Simulation summary

When Li$_2$NbO$_6$Ta (R3, rhombohedral) is calculated with vdW-DF (remark: doubtful), the electron effective mass m* is 1.27 m_e.
We ran DFT (PBE) on GaAl3O6 (R3) (+1.6% biaxial strain in the (0001) plane) and found that its electron effective mass m* is 0.35 m_e.